DFT results

1. rhombohedral In5Cl9 in R-3c, no. 167, -1.2% equibiaxial strain in (0001): PBEsol E_strain 1.161 meV per atom, average in-plane stress (σ_xx + σ_yy)/2 (tensile > 0) -0.500 GPa